Calculated properties

According to DFT-PBEsol, SrSe₂Te (space group P4̄2₁m, No. 113) has a formation energy of -1.01 eV per atom.
At the RPA@r²SCAN level, WSiO4 (space group I41md) shows a formation energy of -2.25 eV per atom.